delta′-SrSiO3, F interstitial; the study of a defect (r2SCAN, against HSE06's band edges); interstitial formation energy at mid-gap (elemental reference): -2.18 eV
CdIn4Sb4Se in Cm; HSE06+D3; atomic volume: 32.3 Å³ per atom
defect chalcopyrite CdGa2S4 in I-4, (100) face; band alignment in G0W0 (on r2SCAN's bands) (remark: about 0.5 eV less on a face of like energy); G₀W₀ ionisation potential (IP): 8.48 eV; electron affinity χ of the lowest-energy surface from G_0W_0: 4.71 eV
Ca3Pd4As4 in Immm, (121) face; r²SCAN; E_surf: 0.78 J/m^2
GeNbTe6 in C2/m, neutral Ge vacancy, Ge-rich; r2SCAN+rVV10; formation energy E_f: 0.54 eV
Cu2ZnSiSe4 in Pmn21; GGA-PBEsol; shear modulus of elasticity: 30 GPa; elastic modulus: 80 GPa
Ti2VO4 in Fdd2, (011) face; r2SCAN+U+rVV10; E_surf: 1.78 J/m^2
Cu4HfTe4 in P-43m, (100) face; r2SCAN+rVV10 (remark: may be polar); E_surf: 1.09 J/m^2
Pt3Te8 in R-3; r²SCAN; ΔHf: -0.25 eV atom⁻¹
Ti7Te in Fm-3m, face: (1 0 0); GGA-PBEsol; mean surface energy of the equilibrium morphology: 1.75 J/m^2; Wulff area ratio A_{hkl}/A_total for the dominant form: 40 %; equilibrium crystal shape (ECS) flatness: 1; elongation of the crystal's equilibrium form: 1; equilibrium crystal shape (ECS) sphericity Ψ: 0.96; formation energy E_f of 5 nm NPs: 0.080 eV atom⁻¹
CrAs in P63/mmc; r²SCAN; ΔHf: -0.40 eV atom⁻¹
Cr4Ni15Ga in I4/m; r²SCAN; maximum local moment m_max: 2.43 μB; μ0M: 0.07 T; magnitude of the spin polarization at the Fermi level: 22 %; E(lowest non-FM order) − E(FM): -73 meV per magnetic atom
Ti8C3N2 in C2/m, Si interstitial; r²SCAN (remark: with one N atom pushed out of its site); partial atomic volume of a single added Si atom: 13.7 Å^3
Ba2Ca(BO3)2 in C2/m; r2SCAN+rVV10; crystallographic density Dx: 4.79 g/cc; energy relative to competing phases: -43 meV atom⁻¹; cohesive energy (E_coh): 6.46 eV atom⁻¹
ScFeAl in Amm2, (100) face; r²SCAN (remark: on the Sc side of (100), next to Sc); DFT-r2SCAN reaction barrier for CH4 dissociation from the adsorbed molecular precursor: 1.19 eV; CH4 dissociation barrier starting from the gas-phase molecule at the r2SCAN level: 1.039 eV; r2SCAN transition-state energy for CH4 dissociation: 1.04 eV
BaSr7Ti12O32 in Cm; HSE; total magnetic moment per atom: 0.00 μ_B/atom